Relaxed structures from a DFT study of an ordered monolayer of the alkyne C14H26 (R-C≡CH → RCC* + ½ H2, R = dodecyl) on bare Ag(111)

They can include metastable forms, forms that only their symmetry keeps from distorting, and reference structures, such as a clean host or a free molecule. Many lattices were held, and may come from another functional. Learned potentials proposed many of the starting structures, and made any amorphous part.

A slab (20 Ag, 28 C and 50 H atoms), relaxed in rev-vdW-DF2 with the first 10 atoms held:
98
Lattice="-7.2064 2.4964 0 0 -4.9927 0 0 0 42" pbc="T T F"
Ag -2.882 -3.328 1
Ag 0 -3.328 1
Ag -4.324 -0.832 1
Ag -1.441 -0.832 1
Ag -5.765 1.664 1
Ag -1.441 -4.161 3.354
Ag -5.765 -1.664 3.354
Ag -2.883 -1.664 3.354
Ag 0 -1.664 3.354
Ag -4.324 0.832 3.354
Ag -4.322 -2.528 5.731
Ag -5.781 -0.027 5.725
Ag -2.92 -0.038 5.718
Ag -0.034 -0.037 5.677
Ag -1.454 -2.541 5.753
Ag -1.46 -0.919 8.042
Ag -5.814 1.592 8.039
Ag -2.933 -3.366 8.123
Ag -0.051 -3.364 8.095
Ag -4.322 -0.849 8.124
C -5.873 -1.816 9.564
C -2.556 0.308 9.778
C -2.033 -0.462 10.604
C -5.616 -1.623 10.761
H -0.407 -1.565 11.341
H -1.982 -2.338 11.539
C -1.464 -1.358 11.606
C -5.321 -1.382 12.156
H -4.492 -0.649 12.225
H -4.019 -3.069 12.593
H -6.2 -0.897 12.627
H -5.744 1.577 12.774
C -4.973 -2.648 12.962
C -1.539 -0.822 13.052
H -0.871 0.054 13.152
H -2.562 -0.453 13.255
H -0.156 -2.279 13.853
H -1.852 -2.759 13.951
C -1.17 -1.895 14.076
C -4.902 -2.334 14.453
H -4.148 -1.543 14.63
H -5.871 -1.898 14.769
H -3.604 1.039 15.079
H -5.329 0.656 15.156
C -4.593 1.46 15.346
C -1.207 -1.433 15.534
H -0.493 -0.6 15.68
H -2.208 -1.019 15.767
H -7.092 -0.481 16.279
H -1.6 -3.396 16.353
C -0.887 -2.564 16.515
C -4.613 -3.159 16.827
H -3.884 -2.345 17.008
H -5.606 -2.732 17.075
H -3.32 0.253 17.543
H -5.043 -0.144 17.599
C -4.318 0.675 17.775
C -0.922 -2.15 17.986
H -1.92 -1.731 18.225
H -0.2 -1.329 18.158
H -6.83 -1.23 18.703
H -1.344 -4.125 18.765
C -0.621 -3.305 18.943
C -4.363 1.091 19.244
H -3.641 -3.079 19.413
H -5.362 1.518 19.47
H -3.066 -0.466 20
H -4.786 -0.873 20.051
C -4.069 -0.047 20.219
C -0.657 -2.908 20.419
H -7.14 0.406 20.6
H -1.655 -2.488 20.659
H -6.566 -1.991 21.132
H -1.08 0.103 21.182
C -0.359 -4.07 21.368
C -4.126 0.391 21.682
H -3.413 -3.77 21.842
H -5.129 0.809 21.898
H -4.532 -1.567 22.513
H -2.817 -1.145 22.461
C -3.823 -0.732 22.673
C -0.407 -3.68 22.845
H -6.901 -0.357 23.031
H -1.409 -3.274 23.084
H -6.291 -2.736 23.56
H -0.793 -0.679 23.587
C -0.094 -4.84 23.791
C -3.886 -0.281 24.133
H -4.898 0.115 24.346
H -3.194 0.569 24.277
H -4.243 -2.245 25.016
H -2.527 -1.775 24.957
C -3.55 -1.394 25.124
C -0.169 -4.453 25.268
H -1.183 -4.115 25.538
H -6.679 -1.135 25.5
H -7.122 2.187 25.923
H -3.608 -1.044 26.166

A slab (20 Ag, 28 C and 50 H atoms), relaxed in rev-vdW-DF2 with the first 10 atoms held:
98
Lattice="-7.2064 2.4964 0 0 -4.9927 0 0 0 42" pbc="T T F"
Ag -2.882 -3.328 1
Ag 0 -3.328 1
Ag -4.324 -0.832 1
Ag -1.441 -0.832 1
Ag -5.765 1.664 1
Ag -1.441 -4.161 3.354
Ag -5.765 -1.664 3.354
Ag -2.883 -1.664 3.354
Ag 0 -1.664 3.354
Ag -4.324 0.832 3.354
Ag -4.324 -2.525 5.73
Ag -5.779 -0.025 5.728
Ag -2.92 -0.038 5.715
Ag -0.034 -0.036 5.677
Ag -1.454 -2.54 5.751
Ag -1.461 -0.917 8.042
Ag -5.815 1.596 8.041
Ag -2.934 -3.366 8.111
Ag -0.053 -3.361 8.09
Ag -4.323 -0.851 8.133
C -5.888 -1.82 9.57
C -2.593 0.298 9.765
C -2.074 -0.455 10.608
C -5.656 -1.595 10.766
H -0.452 -1.537 11.377
H -2.024 -2.315 11.574
C -1.512 -1.332 11.63
C -5.382 -1.315 12.159
H -4.558 -0.577 12.22
H -4.083 -2.99 12.644
H -6.269 -0.825 12.606
H -5.808 1.66 12.824
C -5.038 -2.56 12.997
C -1.602 -0.772 13.065
H -0.935 0.106 13.155
H -2.626 -0.399 13.251
H -0.234 -2.227 13.897
H -1.934 -2.685 14.006
C -1.243 -1.826 14.112
C -4.975 -2.215 14.482
H -4.211 -1.432 14.65
H -5.941 -1.76 14.781
H -3.71 1.143 15.136
H -5.443 0.797 15.219
C -4.691 1.589 15.396
C -1.273 -1.332 15.56
H -0.538 -0.514 15.69
H -2.263 -0.888 15.782
H -7.2 -0.4 16.336
H -1.718 -3.266 16.42
C -0.983 -2.451 16.564
C -4.702 -3.007 16.871
H -3.957 -2.205 17.039
H -5.686 -2.557 17.114
H -3.438 0.392 17.607
H -5.167 0.027 17.671
C -4.427 0.835 17.835
C -1.005 -2.006 18.027
H -0.265 -1.197 18.18
H -1.993 -1.56 18.259
H -1.464 -3.956 18.847
H -6.943 -1.095 18.777
C -0.725 -3.147 19.007
C -4.463 1.274 19.298
H -3.728 -2.905 19.452
H -5.454 1.719 19.519
H -4.92 -0.667 20.14
H -3.193 -0.296 20.072
C -4.185 0.147 20.29
C -0.756 -2.717 20.474
H -0.02 -1.907 20.637
H -1.746 -2.276 20.705
H -6.69 -1.804 21.223
H -1.209 0.319 21.282
C -0.476 -3.862 21.449
C -4.224 0.611 21.745
H -3.493 -3.563 21.887
H -5.217 1.055 21.959
H -2.944 -0.939 22.544
H -4.668 -1.324 22.613
C -3.941 -0.501 22.754
C -0.516 -3.435 22.917
H -1.512 -3.008 23.145
H -6.998 -0.119 23.082
H -6.426 -2.492 23.672
H -0.934 -0.409 23.709
C -0.223 -4.576 23.891
C -3.985 -0.021 24.205
H -3.281 0.821 24.327
H -4.99 0.392 24.418
H -2.64 -1.516 25.048
H -4.36 -1.963 25.129
C -3.656 -1.12 25.215
C -0.293 -4.149 25.357
H -1.299 -3.78 25.615
H -6.784 -0.84 25.57
H -0.06 0.008 26.036
H -3.702 -0.748 26.251

A slab (20 Ag, 28 C and 50 H atoms), relaxed in rev-vdW-DF2 with the first 10 atoms held:
98
Lattice="-7.2064 2.4964 0 0 -4.9927 0 0 0 42" pbc="T T F"
Ag -2.882 -3.328 1
Ag 0 -3.328 1
Ag -4.324 -0.832 1
Ag -1.441 -0.832 1
Ag -5.765 1.664 1
Ag -1.441 -4.161 3.354
Ag -5.765 -1.664 3.354
Ag -2.883 -1.664 3.354
Ag 0 -1.664 3.354
Ag -4.324 0.832 3.354
Ag -4.343 -2.53 5.688
Ag -1.443 -2.535 5.715
Ag -2.885 -0.043 5.699
Ag -7.191 2.455 5.714
Ag -5.784 -0.024 5.773
Ag -2.866 -3.409 8.031
Ag -1.441 -0.895 8.039
Ag -0.005 -3.357 8.117
Ag -4.315 -0.877 8.054
Ag -5.746 1.589 8.191
C -4.13 -2.557 9.605
C -0.429 -4.711 9.744
C -0.331 -0.529 10.681
C -4.014 -2.127 10.761
H -6.317 0.542 11.591
H -0.832 -2.321 11.659
C -0.105 -1.49 11.752
C -3.906 -1.672 12.133
H -3.115 -0.898 12.205
H -4.852 -1.17 12.424
H -2.651 -3.286 12.857
H -4.385 1.39 12.981
C -3.619 -2.819 13.118
C -0.163 -0.896 13.173
H -6.64 -2.566 13.255
H -1.158 -0.443 13.342
H -6.096 0.09 14.047
H -0.612 -2.782 14.132
C -7.09 0.542 14.24
C -3.614 -2.348 14.569
H -2.853 -1.556 14.703
H -4.588 -1.874 14.801
H -2.375 -3.943 15.346
H -4.109 0.718 15.419
C -3.356 -3.477 15.565
C -7.126 1.066 15.676
H -6.382 1.877 15.796
H -0.906 -0.968 15.879
H -5.874 -0.492 16.503
H -0.397 -3.336 16.581
C -6.86 -0.03 16.71
C -3.385 -3.011 17.019
H -4.37 -2.55 17.236
H -2.638 -2.207 17.163
H -2.136 0.402 17.808
H -3.868 0.056 17.882
C -3.122 0.861 18.024
C -6.888 0.454 18.161
H -6.141 1.259 18.297
H -0.666 -1.58 18.374
H -0.166 -3.962 19.034
H -5.641 -1.124 18.958
C -6.625 -0.661 19.173
C -3.153 -3.656 19.475
H -2.408 -2.849 19.614
H -4.138 -3.194 19.686
H -1.904 -0.234 20.281
H -3.635 -0.582 20.354
C -2.89 0.226 20.49
C -6.653 -0.189 20.628
H -0.432 -2.229 20.846
H -5.909 0.618 20.767
H -5.395 -1.762 21.419
H -7.124 -2.117 21.492
C -6.383 -1.308 21.635
C -2.925 0.715 21.937
H -2.189 -3.461 22.066
H -3.915 1.168 22.144
H -3.38 -1.202 22.836
H -1.655 -0.83 22.759
C -2.647 -0.382 22.963
C -6.416 -0.841 23.09
H -5.683 -0.024 23.233
H -0.201 -2.894 23.309
H -5.132 -2.384 23.889
H -6.85 2.21 23.936
C -6.132 -1.957 24.097
C -2.686 0.122 24.406
H -1.978 -4.03 24.514
H -3.688 0.543 24.615
H -1.346 -1.369 25.265
H -3.068 -1.803 25.362
C -2.358 -0.962 25.431
C -6.2 -1.49 25.55
H -5.477 -0.681 25.743
H -7.203 -1.102 25.794
H -5.981 -2.31 26.252
H -2.396 -0.575 26.461

A slab (12 Ag, 14 C and 25 H atoms), relaxed in rev-vdW-DF2 with the first 6 atoms held:
51
Lattice="-4.3238 2.4964 0 0 -4.9927 0 0 0 42" pbc="T T F"
Ag 0 -3.328 1
Ag -1.441 -0.832 1
Ag -2.882 1.664 1
Ag -2.883 -1.664 3.354
Ag 0 -1.664 3.354
Ag -1.441 0.832 3.354
Ag -4.323 -2.474 5.747
Ag -1.46 -2.513 5.736
Ag -2.874 -0.01 5.719
Ag -2.861 -3.338 8.104
Ag -4.322 -0.869 8.128
Ag -1.475 -0.831 8.054
C -4.289 0.727 9.651
C -0.406 -1.192 10.66
H -1.788 0.086 11.584
H -3.919 -1.246 11.719
C -0.877 -0.49 11.843
C -4.152 -2.038 12.452
H -3.215 -2.602 12.622
H -1.189 -1.23 12.606
H -1.274 -3.396 13.587
H -3.422 0.353 13.727
C -0.32 -3.93 13.766
C -3.648 -0.48 14.419
H -0.563 0.249 14.477
H -2.687 -1.007 14.579
H -0.783 -1.898 15.602
H -2.943 -3.11 15.739
C -4.139 0.079 15.754
H -0.034 -3.257 16.443
C -3.152 1.035 16.42
H -2.182 0.518 16.56
H -0.286 -0.414 17.628
H -2.453 -1.613 17.77
C -3.639 1.568 17.766
C -2.654 -2.472 18.44
H -3.846 0.717 18.443
H -1.68 -2.985 18.57
H -4.112 -1.444 19.665
C -3.14 -1.959 19.795
H -1.957 -0.146 19.826
H -3.346 -2.821 20.459
C -2.156 -1.015 20.483
H -1.181 -1.528 20.603
H -3.605 -0.001 21.726
C -2.636 -0.521 21.849
H -1.427 -3.699 21.912
H -2.84 -1.392 22.499
C -1.636 0.408 22.534
H -0.675 -0.106 22.707
H -2.007 0.761 23.509

A slab (12 Ag, 14 C and 25 H atoms), relaxed in rev-vdW-DF2 with the first 6 atoms held:
51
Lattice="-4.3238 2.4964 0 0 -4.9927 0 0 0 42" pbc="T T F"
Ag 0 -3.328 1
Ag -1.441 -0.832 1
Ag -2.882 1.664 1
Ag -2.883 -1.664 3.354
Ag 0 -1.664 3.354
Ag -1.441 0.832 3.354
Ag -1.43 -2.501 5.719
Ag -0.011 -0.02 5.742
Ag -2.869 0.029 5.751
Ag -0.015 -3.323 8.026
Ag -1.407 -0.837 8.125
Ag -2.859 1.64 8.153
C -2.833 -1.731 9.69
C -3.468 -1.13 10.579
H -0.5 -2.116 11.058
H -1.385 0.427 11.542
C -4.278 -0.435 11.571
C -0.96 -3.862 12.281
H -3.628 0.05 12.324
H -1.8 -3.243 12.644
H -3.805 -2.718 13.094
C -0.34 -4.617 13.454
H -1.682 -1.32 13.485
H -4.247 -1.391 14.174
C -1.328 -0.534 14.177
H -2.226 0.054 14.451
H -4.155 0.766 15.191
C -0.754 -1.172 15.442
H -2.009 -2.934 15.462
C -1.734 -2.108 16.145
H -0.441 -0.374 16.142
H -2.676 -1.561 16.349
H -0.242 -3.213 17.261
C -1.194 -2.681 17.454
H -2.398 0.513 17.479
C -2.168 -3.63 18.15
H -0.939 -1.85 18.139
H -3.132 -3.108 18.312
H -0.687 0.315 19.331
H -2.842 -0.971 19.539
C -1.651 0.837 19.488
H -1.422 -3.301 20.153
C -2.626 -0.104 20.193
H -3.596 0.413 20.332
H -1.157 -1.122 21.41
C -2.123 -0.6 21.549
H -3.337 -2.411 21.637
H -1.904 0.27 22.195
C -3.112 -1.525 22.253
H -4.067 -1.008 22.446
H -2.723 -1.879 23.221

A slab (12 Ag, 14 C and 25 H atoms), relaxed in rev-vdW-DF2 with the first 6 atoms held:
51
Lattice="-4.3238 2.4964 0 0 -4.9927 0 0 0 42" pbc="T T F"
Ag 0 -3.328 1
Ag -1.441 -0.832 1
Ag -2.882 1.664 1
Ag -2.883 -1.664 3.354
Ag 0 -1.664 3.354
Ag -1.441 0.832 3.354
Ag -4.314 -2.501 5.723
Ag -1.441 -2.475 5.735
Ag -2.906 -0.012 5.753
Ag -2.904 -3.302 8.067
Ag -1.429 -0.851 8.101
Ag -4.296 -0.818 8.131
C -1.329 -4.101 9.658
C -2.055 0.752 10.659
H -3.851 0.116 11.531
H -3.824 -2.397 11.73
C -2.914 0.633 11.826
C -3.253 -2.998 12.46
H -2.429 -0.017 12.58
H -2.311 -2.452 12.653
H -0.649 -1.214 13.567
H -0.646 -3.695 13.731
C -4.037 1.842 13.763
C -0.051 -4.315 14.427
H -3.458 1.217 14.471
H -3.438 -1.253 14.606
H -1.733 -0.054 15.577
C -0.802 -4.471 15.749
H -1.764 -2.532 15.73
C -1.147 -3.142 16.417
H -0.197 -0.092 16.444
H -0.217 -2.562 16.578
H -2.805 1.105 17.592
H -2.851 -1.371 17.747
C -1.877 -3.305 17.75
H -1.256 -3.914 18.435
C -2.223 -1.979 18.426
H -1.294 -1.394 18.578
H -3.867 -2.734 19.613
C -2.936 -2.152 19.766
H -3.912 -0.219 19.791
H -2.308 -2.766 20.438
C -3.274 -0.832 20.457
H -2.344 -0.247 20.6
H -0.58 -4.083 21.658
C -3.971 -1.012 21.806
H -0.606 -1.549 21.868
H -3.335 -1.633 22.463
C -4.287 0.312 22.499
H -3.364 0.879 22.704
H -0.481 -2.339 23.459

A slab (28 Ag, 28 C and 50 H atoms), relaxed in rev-vdW-DF2 with the first 14 atoms held:
106
Lattice="-10.089 -2.4964 0 0 -4.9927 0 0 0 42" pbc="T T F"
Ag -7.206 -5.825 1
Ag -4.324 -5.825 1
Ag -8.648 -3.328 1
Ag -5.765 -3.328 1
Ag -2.882 -3.328 1
Ag 0 -3.328 1
Ag -1.441 -0.832 1
Ag -8.648 -6.657 3.354
Ag -7.206 -4.161 3.354
Ag -4.324 -4.161 3.354
Ag -1.441 -4.161 3.354
Ag -5.765 -1.664 3.354
Ag -2.883 -1.664 3.354
Ag 0 -1.664 3.354
Ag -8.667 -5.018 5.72
Ag -5.786 -4.994 5.694
Ag -2.916 -5.007 5.731
Ag -7.212 -2.484 5.73
Ag -1.477 -2.488 5.735
Ag -0.049 -0.014 5.69
Ag -4.34 -2.534 5.791
Ag -10.069 -5.775 8.032
Ag -8.694 -3.308 8.017
Ag -4.362 -5.891 8.079
Ag -7.278 -5.845 8.145
Ag -5.825 -3.355 8.121
Ag -1.497 -0.854 8.116
Ag -2.925 -3.355 8.189
C -5.959 -5.044 9.683
C -1.476 -4.144 9.697
C -0.532 -3.992 10.5
C -5.171 -5.062 10.645
H -8.731 -5.734 11.031
H -8.511 -3.233 11.037
H -3.301 -1.996 11.231
H -3.33 -4.495 11.426
C -9.535 -6.358 11.467
C -4.214 -5.087 11.735
C -8.935 -2.711 11.917
C -3.749 -1.511 12.119
H -9.744 -3.355 12.309
H -9.9 -5.81 12.357
H -4.628 -2.118 12.403
H -7.005 -1.962 12.535
H -4.639 -4.583 12.623
H -6.937 -4.46 12.822
H -1.901 -3.42 12.91
H -1.853 -0.881 12.921
C -7.858 -2.508 12.983
C -2.735 -1.458 13.26
C -7.366 -3.811 13.609
H -8.254 -6.845 13.783
C -2.287 -2.829 13.76
H -8.232 -4.367 14.022
H -3.164 -3.387 14.139
H -3.16 -0.885 14.107
H -5.474 -3.032 14.325
H -0.368 -4.71 14.548
H -0.351 -2.185 14.482
H -5.418 -5.546 14.615
C -6.344 -3.589 14.725
C -1.229 -2.746 14.859
C -5.859 -4.881 15.383
C -0.77 -4.105 15.384
H -6.784 -2.931 15.499
H -1.622 -2.144 15.702
H -6.729 -5.433 15.788
H -1.646 -4.667 15.764
H -8.924 -5.949 16.096
H -3.987 -4.063 16.105
H -8.95 -3.474 16.247
H -3.86 -1.573 16.359
C -9.808 -6.492 16.487
C -4.844 -4.644 16.501
C -4.325 -5.931 17.139
C -9.363 -2.844 17.059
H -5.3 -4.004 17.28
H -0.115 -3.365 17.307
H -0.158 -0.894 17.441
H -5.18 -1.526 17.528
H -7.44 -2.171 17.787
H -2.479 -5.078 17.883
H -7.472 -4.687 17.994
H -2.291 -2.591 18.081
C -8.329 -2.706 18.177
C -3.319 -5.69 18.266
C -7.891 -4.037 18.786
C -2.769 -1.985 18.876
H -8.739 -7.052 18.976
H -3.795 -5.082 19.058
H -8.779 -4.571 19.177
H -3.608 -2.6 19.256
H -5.978 -3.347 19.52
H -0.947 -1.101 19.633
H -6.002 -5.876 19.764
H -0.685 -3.625 19.777
C -6.866 -3.879 19.911
C -1.765 -1.745 20.004
C -6.437 -5.209 20.525
C -1.182 -3.039 20.568
H -7.287 -3.226 20.696
H -2.257 -1.174 20.813
H -7.299 -5.735 20.968
H -1.97 -3.677 20.999
H -5.687 -5.069 21.32
H -0.44 -2.842 21.358

A slab (28 Ag, 28 C and 50 H atoms), relaxed in rev-vdW-DF2 with the first 14 atoms held:
106
Lattice="-10.089 -2.4964 0 0 -4.9927 0 0 0 42" pbc="T T F"
Ag -7.206 -5.825 1
Ag -4.324 -5.825 1
Ag -8.648 -3.328 1
Ag -5.765 -3.328 1
Ag -2.882 -3.328 1
Ag 0 -3.328 1
Ag -1.441 -0.832 1
Ag -8.648 -6.657 3.354
Ag -7.206 -4.161 3.354
Ag -4.324 -4.161 3.354
Ag -1.441 -4.161 3.354
Ag -5.765 -1.664 3.354
Ag -2.883 -1.664 3.354
Ag 0 -1.664 3.354
Ag -8.692 -5.006 5.715
Ag -5.776 -5.01 5.69
Ag -2.895 -5.01 5.735
Ag -0.027 -4.991 5.69
Ag -7.208 -2.537 5.736
Ag -4.347 -2.497 5.733
Ag -1.466 -2.498 5.784
Ag -7.239 -5.853 8.014
Ag -8.648 -3.389 8.046
Ag -4.376 -5.855 8.089
Ag -2.892 -3.284 8.105
Ag -0.021 -3.345 8.12
Ag -5.845 -3.337 8.15
Ag -1.471 -0.841 8.158
C -4.478 -4.131 9.64
C -0.12 -0.084 9.723
C -9.265 -2.522 10.536
C -3.749 -4.294 10.634
H -7.276 -5.563 10.976
H -7.324 -3.068 11.112
H -1.711 -2.632 11.361
H -2.026 -5.112 11.478
C -8.177 -2.478 11.505
C -2.85 -4.43 11.765
C -7.677 -6.063 11.879
H -8.531 -5.454 12.228
C -2.25 -3.086 12.214
H -8.5 -2.995 12.43
H -3.07 -2.393 12.477
H -3.378 -4.904 12.614
H -5.724 -1.7 12.558
H -5.683 -4.203 12.756
C -6.603 -6.155 12.966
H -0.464 -3.918 13.093
H -0.265 -1.393 13.127
C -1.305 -3.267 13.399
C -6.153 -4.817 13.548
H -6.986 -1.795 13.792
H -7.039 -4.248 13.892
C -0.76 -1.951 13.946
H -1.828 -3.809 14.211
H -1.603 -1.312 14.276
H -4.328 -5.611 14.41
H -4.168 -3.09 14.512
C -5.189 -4.988 14.723
H -9.024 -5.269 14.771
H -8.837 -2.752 14.907
C -9.875 -4.644 15.107
C -4.673 -3.673 15.307
H -5.691 -5.569 15.523
H -5.53 -3.054 15.635
C -9.343 -3.341 15.698
H -0.285 -2.731 15.906
H -0.105 -0.219 16.034
H -2.866 -4.513 16.155
H -2.655 -1.999 16.271
H -7.522 -4.172 16.517
C -3.713 -3.875 16.479
H -7.357 -6.651 16.705
C -8.379 -3.56 16.863
C -3.168 -2.574 17.066
H -4.225 -4.45 17.277
H -4.012 -1.939 17.401
C -7.856 -2.267 17.485
H -8.881 -4.164 17.643
H -8.71 -6.649 17.838
H -1.364 -3.434 17.895
H -1.129 -0.932 18.064
C -2.207 -2.801 18.233
H -6.032 -3.114 18.273
H -5.877 -5.593 18.505
C -6.885 -2.51 18.64
C -1.661 -1.512 18.843
H -2.721 -3.387 19.019
H -2.504 -0.875 19.17
C -6.353 -6.223 19.282
H -7.381 -3.128 19.411
H -7.199 -5.627 19.677
H -9.962 -4.879 19.692
H -9.749 -7.344 19.911
H -4.512 -2.095 20.001
C -0.722 -1.756 20.025
H -4.33 -4.563 20.279
C -5.347 -1.494 20.404
C -0.195 -0.469 20.654
H -1.254 -2.352 20.79
C -4.801 -5.21 21.037
H -1.02 -4.849 21.052
H -5.824 -2.119 21.18
H -5.606 -4.625 21.509
H -9.588 -3.172 21.482
H -4.047 -5.428 21.809

A slab (28 Ag, 28 C and 50 H atoms), relaxed in rev-vdW-DF2 with the first 14 atoms held:
106
Lattice="-10.089 -2.4964 0 0 -4.9927 0 0 0 42" pbc="T T F"
Ag -7.206 -5.825 1
Ag -4.324 -5.825 1
Ag -8.648 -3.328 1
Ag -5.765 -3.328 1
Ag -2.882 -3.328 1
Ag 0 -3.328 1
Ag -1.441 -0.832 1
Ag -8.648 -6.657 3.354
Ag -7.206 -4.161 3.354
Ag -4.324 -4.161 3.354
Ag -1.441 -4.161 3.354
Ag -5.765 -1.664 3.354
Ag -2.883 -1.664 3.354
Ag 0 -1.664 3.354
Ag -8.665 -5.01 5.738
Ag -5.801 -4.987 5.691
Ag -2.915 -5.011 5.708
Ag -1.472 -2.49 5.728
Ag -0.044 -0.012 5.692
Ag -7.212 -2.474 5.751
Ag -4.35 -2.545 5.772
Ag -4.371 -5.887 8.006
Ag -8.698 -3.293 8.039
Ag -10.063 -5.764 8.053
Ag -2.949 -3.342 8.149
Ag -1.499 -0.847 8.089
Ag -7.27 -5.828 8.206
Ag -5.841 -3.355 8.159
C -1.535 -4.117 9.644
C -5.858 -4.999 9.734
C -0.656 -4.034 10.525
C -5.004 -5.395 10.552
H -3.127 -1.269 10.819
H -8.86 -5.931 11.233
H -8.833 -3.429 11.278
C -3.943 -5.846 11.445
C -9.753 -6.481 11.589
H -3.494 -4.967 11.946
H -4.89 -2.729 12.008
C -9.317 -2.874 12.104
H -0.071 -3.396 12.434
H -2.46 -2.95 12.388
H -0.127 -0.955 12.391
C -4.334 -1.907 12.495
H -7.479 -2.157 12.984
H -7.329 -4.632 13.15
C -3.067 -2.443 13.164
H -5.014 -1.457 13.243
C -8.369 -2.738 13.294
H -2.453 -1.589 13.515
C -7.92 -4.067 13.897
H -1.492 -4.545 14.026
H -3.978 -4.214 14.036
H -8.867 -7.13 14.081
H -8.81 -4.69 14.12
C -3.294 -3.395 14.336
C -1.981 -3.987 14.85
H -6.235 -3.236 14.969
H -5.971 -5.722 15.084
H -1.286 -3.163 15.109
C -7.107 -3.883 15.179
H -3.808 -2.86 15.158
H -0.352 -1.082 15.667
C -6.626 -5.191 15.802
H -2.849 -0.731 15.805
H -7.721 -3.332 15.919
H -7.492 -5.861 15.968
C -2.137 -4.913 16.053
C -0.812 -0.529 16.511
H -0.101 -4.709 16.762
H -2.596 -4.356 16.895
H -5.033 -4.296 16.961
H -4.659 -1.786 17.017
C -5.878 -4.992 17.119
H -9.252 -5.114 17.342
H -1.662 -2.281 17.454
C -5.355 -6.291 17.729
C -0.958 -1.465 17.71
H -6.548 -4.492 17.846
H -6.194 -2.009 17.857
C -9.722 -4.559 18.178
H -9.019 -3.74 18.428
H -1.427 -0.916 18.549
H -3.786 -5.411 18.929
H -8.058 -6.614 19.039
H -3.495 -2.931 19.004
C -4.647 -6.092 19.068
H -0.467 -3.82 19.128
C -9.867 -5.487 19.384
C -4.167 -2.4 19.708
H -5.331 -5.573 19.768
C -8.538 -6.063 19.87
H -5.034 -3.073 19.862
H -7.852 -5.231 20.119
H -0.265 -2.442 20.214
H -9.355 -2.84 20.854
H -2.569 -1.535 20.876
H -2.291 -4.045 21.024
C -3.443 -2.194 21.038
C -8.688 -6.984 21.081
H -7.716 -2.404 21.399
C -2.988 -3.501 21.683
H -4.107 -1.648 21.733
H -9.121 -6.444 21.939
H -3.845 -4.165 21.878
H -2.473 -3.326 22.642
